1. zircon-type ZrSiO4, La–P complex (La_Zr–P_Si), charge state 0, C_2v symmetry: r2SCAN average distance between the defect P atom and 4 neighboring O atoms 1.533 Å, total spin magnetic moment 0 Bohr magnetons